First-principles data

Q: What does optB88-vdW give for In2Ni3Se2 [R-3m] ((11-20) plane strained biaxially by -0.75%)?
A: The average DOS within approximately ±0.2 eV of the Fermi level is 0.550 states/eV per atom.

Task: estimate the LAK result for TiMn2CdO6 [R3].
Answer: largest local spin magnetic moment μ_spin 4.434 Bohr magnetons

Q: What does GGA-PBEsol give for C40 tantalum digermanide?
A: The lowest optical phonon frequency at Γ (imaginary shown as negative) is 71.39 1/cm.

Q: What does GGA-PBEsol give for BeHg7SSe7 [P3m1]?
A: The lowest optical phonon frequency at Γ (imaginary shown as negative) is 13.80 1/cm.

Task: estimate the GGA-PBEsol result for LuYKF7 [Amm2].
Answer: effective mass of electrons 0.58 m_e

Q: What does HSE03 give for Ru3NbTaLa [I4/mmm]?
A: The atomic volume is 17.8 A^3/atom.

Task: estimate the r²SCAN result for AlCdNiZr [P-6m2].
Answer: atomic volume 17.2 A^3/atom

Q: What does r²SCAN give for Al2In2N3P [C2]?
A: The E_f is -0.66 eV per atom.